Within GW (G₀W₀@r2SCAN), ZrNa2Cl6 (R-3) is found to have a calculated band gap of 6.39 eV.
Within r2SCAN meta-GGA, a neutral vacancy on the scandium sublattice (VSc) in ScAsSe (I4/mmm) (30-atom cell, from the pure elements) (remark: doubtful) is found to have a formation energy of 5.61 eV.